Simulation summary

[r²SCAN] orthorhombic AlGaAsSb(100) surface (Pmm2, orthorhombic), 14.6 Å film: surface energy per unit area = 0.68 J m⁻²
[r²SCAN] orthorhombic Pd₂CaSrO₆ (Amm2, orthorhombic): ρ = 6.143 g/cm^3, average nearest-neighbour interatomic distance = 2.093 Å, lattice constant a = 7.511 Å, b lattice parameter = 3.139 Å, unit-cell parameter c = 10.01 Å, average distance d_avg from Ca to the 8 nearest atoms = 2.449 Å
[HSE06] tetragonal AlCu₂Ta(110) surface (P4mm, tetragonal), 6.0 Å film: theoretical band gap = 0.00 eV
[HSE06] Y2CoZn (Fm-3m), (110) surface, 12.0 Å film: electronic DOS in a window of about ±0.2 eV centered on the Fermi energy = 0.616 states/eV per atom